DFT results

polar orthorhombic (Pca21) Hf0.75Zr0.25O2 with La on 6.25% of the cation sites and compensating vacancies on 1.56% of the O sites (stress-free, one quasi-random Hf23Zr7La2O63 cell) was studied in PBEsol (remark: not checked against measurements), where its polycrystalline bulk modulus in the Hill approximation equals 201 GPa and its GH equals 99 GPa.
Within HSE06, polar orthorhombic (Pca21) Hf0.5Zr0.5O2 with Sn on 6.25% of the cation sites (stress-free, one quasi-random Hf15Zr15Sn2O64 cell) (remark: not checked against measurements) is found to have a polycrystalline bulk modulus in the Hill approximation of 184 GPa and a GH of 107 GPa.
Within r²SCAN+rVV10, tetragonal HfO2 in P42/nmc with La at 6.25% and Ce at 3.12% of the cation sites and O vacancies at 1.56% of the O sites for charge neutrality (stress-free, one quasi-random Hf29La2CeO63 cell) (remark: not checked against measurements; the tetragonal cell is distorted, and is tetragonal only on average) is found to have a polycrystalline bulk modulus in the Hill approximation of 215 GPa and a GH of 82 GPa.
Within LDA, Si-doped, O-deficient polar orthorhombic Pca2_1 ZrO2 with Si on 3.12% of cation sites and uncompensated vacancies on 1.56% of O sites (stress-free, one quasi-random Zr31SiO63 cell) (remark: not checked against measurements) is found to have a polycrystalline bulk modulus in the Hill approximation of 219 GPa and a GH of 103 GPa.
Within r²SCAN+rVV10, Ga-substituted m-phase Hf0.75Zr0.25O2 (P21/c) with a Ga cation fraction of 6.25% and a compensating O-vacancy fraction of 1.56% (stress-free, one quasi-random Hf23Zr7Ga2O63 cell) (remark: not checked against measurements) is found to have a polycrystalline bulk modulus in the Hill approximation of 189 GPa and a GH of 93 GPa.
polar orthorhombic (Pca21) ZrO2 with Al on 6.25% of the cation sites and F on 3.12% of the anion sites (stress-free, one quasi-random Zr30Al2O62F2 cell) was studied in r²SCAN+rVV10 (remark: not checked against measurements), where its polycrystalline bulk modulus in the Hill approximation equals 196 GPa and its GH equals 94 GPa.
Within LDA, La,Ce-codoped polar orthorhombic (Pca2_1) Hf0.5Zr0.5O2 with La on 6.25% and Ce on 3.12% of the cation sites and compensating vacancies on 1.56% of the O sites (stress-free, one quasi-random Zr15Hf14La2CeO63 cell) (remark: not checked against measurements) is found to have a polycrystalline bulk modulus in the Hill approximation of 218 GPa and a GH of 99 GPa.
Within r²SCAN+rVV10, HfO2 in the tetragonal P42/nmc phase with 3.12% gadolinium and 3.12% niobium substitution on the cation sublattice (stress-free, one quasi-random Hf30GdNbO64 cell) (remark: not checked against measurements) is found to have a polycrystalline bulk modulus in the Hill approximation of 195 GPa and a GH of 57 GPa.
ZrO2 in the tetragonal P42/nmc phase with 3.12% yttrium and 3.12% tantalum substitution on the cation sublattice (stress-free, one quasi-random Zr30YTaO64 cell) was studied in r²SCAN+rVV10 (remark: not checked against measurements), where its polycrystalline bulk modulus in the Hill approximation equals 192 GPa and its GH equals 65 GPa.
polar orthorhombic (Pca21) Hf0.5Zr0.5O2 with Gd on 12.5% of the cation sites, Ti on 6.25% of the cation sites and compensating vacancies on 3.12% of the O sites (stress-free, one quasi-random Hf13Zr13Gd4Ti2O62 cell) was studied in r2SCAN (remark: not checked against measurements; the polar phase is strongly distorted), where its polycrystalline bulk modulus in the Hill approximation equals 204 GPa and its GH equals 89 GPa.
polar orthorhombic (Pca21) Hf0.5Zr0.5O2 with Al on 12.5% of the cation sites and W on 6.25% of the cation sites (stress-free, one quasi-random Hf13Zr13Al4W2O64 cell) was studied in PBEsol (remark: not checked against measurements; uncertain, as one strain is very soft), where its polycrystalline bulk modulus in the Hill approximation equals 142 GPa and its GH equals 74 GPa.
Within r²SCAN+rVV10, Sc-substituted m-phase HfO2 (P21/c) with a Sc cation fraction of 12.5% and a compensating O-vacancy fraction of 3.12% (stress-free, one quasi-random Hf28Sc4O62 cell) (remark: not checked against measurements) is found to have a polycrystalline bulk modulus in the Hill approximation of 196 GPa and a GH of 96 GPa.
ZrO2 with the monoclinic P21/c structure and dual cation substitution by Mg (3.12%) and W (3.12%) (stress-free, one quasi-random Zr30MgWO64 cell) was studied in r²SCAN+rVV10 (remark: not checked against measurements), where its polycrystalline bulk modulus in the Hill approximation equals 164 GPa and its GH equals 90 GPa.
La,Sc-codoped polar orthorhombic (Pca2_1) HfO2 with La on 6.25% and Sc on 6.25% of the cation sites and compensating vacancies on 3.12% of the O sites (stress-free, one quasi-random Hf28La2Sc2O62 cell) was studied in r²SCAN+rVV10 (remark: not checked against measurements), where its polycrystalline bulk modulus in the Hill approximation equals 201 GPa and its GH equals 102 GPa.
La,Sc-codoped polar orthorhombic (Pca2_1) Hf0.5Zr0.5O2 with La on 6.25% and Sc on 6.25% of the cation sites and compensating vacancies on 3.12% of the O sites (stress-free, one quasi-random Hf14Zr14La2Sc2O62 cell) was studied in HSE06 (remark: not checked against measurements; the polar phase is strongly distorted), where its polycrystalline bulk modulus in the Hill approximation equals 193 GPa and its GH equals 86 GPa.
Within PBEsol, Al,Gd-codoped polar orthorhombic (Pca2_1) Hf0.5Zr0.5O2 with Al on 6.25% and Gd on 6.25% of the cation sites and compensating vacancies on 3.12% of the O sites (stress-free, one quasi-random Hf14Zr14Al2Gd2O62 cell) (remark: not checked against measurements; uncertain, as one strain is very soft) is found to have a polycrystalline bulk modulus in the Hill approximation of 195 GPa and a GH of 78 GPa.
P21/c HfO2 co-doped with 12.5% La and 6.25% Ge on the cation sublattice, charge-compensated by vacancies on 3.12% of O sites (stress-free, one quasi-random Hf26La4Ge2O62 cell) was studied in r²SCAN+rVV10 (remark: not checked against measurements; the monoclinic phase is strongly distorted), where its polycrystalline bulk modulus in the Hill approximation equals 171 GPa and its GH equals 81 GPa.
Within r²SCAN+rVV10, polar orthorhombic (Pca21) Hf0.5Zr0.5O2 with Y on 6.25% of the cation sites, compensating vacancies on 1.56% of the O sites and uncompensated vacancies on 3.12% of the O sites (stress-free, one quasi-random Hf15Zr15Y2O61 cell) (remark: not checked against measurements) is found to have a polycrystalline bulk modulus in the Hill approximation of 205 GPa and a GH of 100 GPa.
Within r2SCAN, Pca2₁ HfO2 with 12.5% Y on cation sites and 6.25% F on anion sites (stress-free, one quasi-random Hf28Y4O60F4 cell) (remark: not checked against measurements) is found to have a polycrystalline bulk modulus in the Hill approximation of 214 GPa and a GH of 107 GPa.
m-phase ZrO2 (P21/c), Mo dopant at 6.25% of cation sites, compensating cation vacancies at 3.12% of cation sites (stress-free, one quasi-random Zr29Mo2O64 cell) was studied in r²SCAN+rVV10 (remark: not checked against measurements), where its polycrystalline bulk modulus in the Hill approximation equals 155 GPa and its GH equals 87 GPa.
monoclinic Hf0.25Zr0.75O2, space group P21/c (stress-free, one quasi-random Zr24Hf8O64 cell) was studied in r²SCAN+rVV10 (remark: not checked against measurements), where its polycrystalline bulk modulus in the Hill approximation equals 175 GPa and its GH equals 96 GPa.
Pca2₁ Hf0.5Zr0.5O2 with 3.12% Y on cation sites and 1.56% H on anion sites (stress-free, one quasi-random Zr16Hf15YO63H cell) was studied in r2SCAN (remark: not checked against measurements), where its polycrystalline bulk modulus in the Hill approximation equals 211 GPa and its GH equals 109 GPa.
polar orthorhombic (Pca21) Hf0.5Zr0.5O2 with Ga on 12.5% of the cation sites and compensating vacancies on 3.12% of the O sites (stress-free, one quasi-random Hf14Zr14Ga4O62 cell) was studied in r²SCAN+rVV10 (remark: not checked against measurements), where its polycrystalline bulk modulus in the Hill approximation equals 192 GPa and its GH equals 86 GPa.
Within r2SCAN, bismuth-doped HfO2 in the polar Pca2_1 phase, Bi on 6.25% of cation sites with compensating V_O on 1.56% of O sites (stress-free, one quasi-random Hf30Bi2O63 cell) (remark: not checked against measurements) is found to have a polycrystalline bulk modulus in the Hill approximation of 202 GPa and a GH of 106 GPa.